Computed values

| compound | symmetry | method | result |
|---|---|---|---|
| cubic CdSc4InO8 | F-43m | r2SCAN meta-GGA | E_form -3.1 eV atom⁻¹ |
| Sc3TaN4 | Pm-3m | r2SCAN meta-GGA | cell volume per atom 11 Å^3/atom |
| CeCuS2 | P21/c | HSE06 hybrid DFT | calculated smallest direct band-gap energy E_g,dir 2.09 eV |
| Nd3NiGa10 | Pmmm | r2SCAN meta-GGA | B_0 86 GPa |